With PBEsol+DMFT, we obtain for Ni<sub>2</sub>LaSb<sub>2</sub> (I4/mmm) a largest paramagnetic-state d-shell local moment at long times of 0.018 Bohr magnetons, a maximum short-time (τ = 0) d-shell moment of 0.921 Bohr magnetons and a quasiparticle mass enhancement 1/Z of 1.161.
With PBEsol+DMFT, we obtain for CrCoPt2 (P4/mmm) (+4.5% biaxial strain in the (001) plane, other dimensions held) a largest paramagnetic-state d-shell local moment at long times of 3.668 Bohr magnetons and a maximum short-time (τ = 0) d-shell moment of 3.880 Bohr magnetons.
Calculations on AgMnSc<sub>2</sub>C (P4/mmm) with PBEsol+DMFT yield a largest paramagnetic-state d-shell local moment at long times of 2.522 Bohr magnetons and a maximum short-time (τ = 0) d-shell moment of 2.957 Bohr magnetons.
With PBEsol+DMFT, we obtain for In<sub>2</sub>Co<sub>3</sub> (P4/mmm) a largest paramagnetic-state d-shell local moment at long times of 1.688 Bohr magnetons and a maximum short-time (τ = 0) d-shell moment of 1.913 Bohr magnetons.
With PBEsol+DMFT, we obtain for NiPd8In5 (Amm2) a largest paramagnetic-state d-shell local moment at long times of 0.358 Bohr magnetons, a maximum short-time (τ = 0) d-shell moment of 1.018 Bohr magnetons and a quasiparticle mass enhancement 1/Z of 1.410.
With PBEsol+DMFT, we obtain for NiWSe4 (P2/c) a largest paramagnetic-state d-shell local moment at long times of 0.125 Bohr magnetons, a maximum short-time (τ = 0) d-shell moment of 0.960 Bohr magnetons and a quasiparticle mass enhancement 1/Z of 1.124.
With PBEsol+DMFT, we obtain for V3CP (Cmcm) (+0.5% biaxial strain in the (001) plane) a largest paramagnetic-state d-shell local moment at long times of 0.187 Bohr magnetons, a maximum short-time (τ = 0) d-shell moment of 1.820 Bohr magnetons and a quasiparticle mass enhancement 1/Z of 1.236.
With PBEsol+DMFT, we obtain for MoHfCN (P3m1) a largest paramagnetic-state d-shell local moment at long times of 0.180 Bohr magnetons, a maximum short-time (τ = 0) d-shell moment of 1.706 Bohr magnetons and a quasiparticle mass enhancement 1/Z of 1.108.